DFT results

With r²SCAN, we obtain for InAl2P2N [I-4m2] a reciprocal of the direction-averaged inverse hole effective mass of 0.273 m_e.
With MS0, we obtain for trigonal Cd3Hg2ZnS6 [P3m1] a reciprocal of the direction-averaged inverse hole effective mass of 0.280 m_e.